Calculated properties

Formula, Symmetry, Theory, Intrinsic resistivity at 300 K [μΩ-cm]
Al2CuTi, No. 123, r2SCAN, 10.9
TaTi4N5, No. 87, r2SCAN, 23.7
InPd, No. 221, PBEsol, 11.8
La2Ni2Au, Cmmm, r2SCAN, 35.7